First-principles data

BaLaGaS₄ (P2₁/m, No. 11) was studied in r2SCAN+rVV10 shifted to the HSE06 gap, where its index of refraction along b at a wavelength of 589 nm equals 2.42, its refractive index for 589 nm light polarised at an angle of 53° to the a-axis equals 2.43 and its refractive index (589 nm, 35° from c) equals 2.48.

Nb(O₂)F₅ (Imm2, No. 44) was studied in r2SCAN+rVV10 shifted to the HSE06 gap, where its refractive index n along [100] at λ = 589 nm equals 1.55, its index of refraction along b at a wavelength of 589 nm equals 1.55 and its n (E ∥ c, λ = 589 nm) equals 1.54.

Within r2SCAN shifted to the HSE06 gap, LiCu2PdCl6 (P1) is found to have a refractive index (589 nm, 44° from c) of 1.53, a 589 nm refractive index along an indicatrix axis inclined at 30° to b of 2.60 and a refractive index for 589 nm light polarised at an angle of 19° to the a-axis of 2.84.

Within r2SCAN shifted to the HSE06 gap, Rb₂PbZr₃O₈ (R3m, No. 160) is found to have an ordinary index no at 589 nm (E ⊥ c) of 2.02 and a n (E ∥ c, λ = 589 nm) of 1.87.